First-principles data

We ran optB88-vdW//rev-vdW-DF2 on HI adsorbed on Ru(0001) precovered with 1.9 chd per nm² (1.59 nm² cell, chd: 1,3-cyclohexadiene) (remark: the same calculation in rev-vdW-DF2 missed its lab check on clean surfaces) and found that its adsorption energy (negative if bound) is -0.66 eV.
When a C_N-Ge_Al pair in aluminum nitride (charge -2, atom: Al with 3 N at 1.91 to 1.92 Å and 1 C at 1.92 Å, 1.9 Å from the defect) is calculated with PBEsol ΔSCF on r²SCAN geometries (remark: such values missed their lab check, which had only other elements), the core-level Al 2p binding-energy shift (relative to the perfect crystal) is -1.34 eV.
We ran LAK on r²SCAN geometries on a Zn atom (bonded to 4 O; 3.68 Å from the defect) at an O vacancy holding one H (charge -1; as H on metal; the missing O was bonded to 4 Zn; nearest metals Zn at 1.9 Å, Zn at 1.9 Å, Zn at 2.0 Å, Zn at 2.5 Å and In at 3.0 Å) in amorphous In-Zn oxide (In:Zn = 1:5) (remark: such values missed their lab check; a learned potential made the glass; it may ionize in a larger cell; metals trap two of the electrons, and in HSE06 such forms are almost never as stable as charge +1; the sign means little, as η is near 1) and found that its quadrupole coupling C_Q of ⁶⁷Zn is -16.4 MHz.
When the reactant complex of the gas-phase ligand exchange Pt(CH3)2(cod) + Al(N(CH3)2)3 → Pt(N(CH3)2)(CH3)(cod) + Al(N(CH3)2)2(CH3) (singlet; cod: 1,5-cyclooctadiene) is calculated with ωB97X-D3(BJ), the entropy at 298 K and 1 bar relative to the separated reactants is -184.8 J/(mol K) and the total Hirshfeld charge on the first reactant's atoms is 0.05 e.
We ran r²SCAN+rVV10 on the band of the C-C stretch of CH bonded to two C and Ru (mixed with the bend of CH bonded to two C and Ru; the higher in wavenumber of 2 such; 2 modes per cell) at the reacting site before the step O-Ru(C5H5)* + HCOOH → O-Ru(O2CH)* + CpH (earlier: RuCp2 binds at O-H and loses Cp as CpH) on hydroxylated α-cristobalite SiO2(101) (single silanols, 4.9 OH/nm²) (cell area 1.6 nm²) (remark: such values missed their lab check in r2SCAN+rVV10) and found that its harmonic wavenumber (intensity-weighted mean) is 1370 cm-1 and its harmonic wavenumber with D in place of H is 1343 cm-1.
We ran rev-vdW-DF2 on N2O* on Rh(111) at an acac precoverage of 1.9 nm⁻² (1.57 nm² cell, acac: acetylacetonate) (remark: this method missed its lab check on clean surfaces) and found that its adsorption energy (negative if bound) is -0.64 eV.
We ran BEEF-vdW + harmonic transition-state theory on rescaled rev-vdW-DF2 geometries and vibrations on migration of the C atom deeper into Al3Ti at its Al-terminated (110) surface (θ_C = 1.4 atoms/nm², lowest surface minimum → lowest subsurface minimum ≤ 2.15 Å deep) (remark: not checked against measurements) and found that its log10 of the rate constant in s⁻¹ (200 °C) is 7.4, its log10 of the rate constant in s⁻¹ (300 °C) is 8.4 and its log10 of the rate constant in s⁻¹ (400 °C) is 9.1.
We ran rev-vdW-DF2 on r²SCAN+rVV10 geometries on the reaction Si-O + HF → Si-F + H-O of one molecule with one Si-O bond in Na2Si2O5 in non-crystalline form (one typical bond, r = 1.64 Å, θ(Si–O–Si) = 130°, nearest neighbors of attacked Si: 4 O, of leaving O: 2 Si) (remark: not checked against measurements; a learned potential made the glass; other bonds change too; the search is unsure in glasses with a metal) and found that its energy of the molecule beside the bond before it reacts (relative to the free gas and the empty glass) is -0.88 eV.
When the gas-phase dissociative ionization e⁻ + Mg(OH)(hfac) → Mg(hfac)⁺ + OH + 2 e⁻ (hfac: hexafluoroacetylacetonato) is calculated with PBE0-D3(BJ)//ωB97X-D3(BJ) (remark: not checked against measurements), the thermochemical threshold energy at 0 K is 11.42 eV.
When the reaction of Ti(CH3CH(CH3)O)4 with Al(CH3)3 in the gas phase to give Ti(CH3CH(CH3)O)3(CH3) and Al(CH3CH(CH3)O)(CH3)2 is calculated with ωB97X-D3(BJ), the Ti-C distance (new bond in the first product) is 2.08 Å, the Ti-C Mayer bond order (new bond in the first product) is 1.14, the Hirshfeld charge on the Ti in the first product is 0.57 e, the Al-O distance (new bond in the second product) is 1.70 Å, the Al-O Mayer bond order (new bond in the second product) is 1.14 and the Hirshfeld charge on the Al in the second product is 0.61 e.
When the reaction PF2* → PF* + F* on Al/Ru-terminated RuAl(110) is calculated with optB88-vdW//rev-vdW-DF2 (remark: the same calculation in rev-vdW-DF2 missed its lab check), the activation barrier from the adsorbed reactant is 0.24 eV.
When (Be, Hf) co-doped layered hexagonal GaN with 16.7% Be and 16.7% Hf on the cation sites, layers held flat (zero external stress, random alloy modelled by one Ga32Be8Hf8N48 SQS) is calculated with LDA (remark: not checked against measurements), the energy relative to the wurtzite phase is 289.0 meV per formula unit.